First-principles data

tin zirconium platinum sulfide Sn2ZrPtS8, two-dimensional structure / PET-MAD-S 1.6 (machine-learned potential) / mixing enthalpy ΔH_mix with respect to SnPtS4 and SnZrS4 in the same 2D structure: 28.07 meV/atom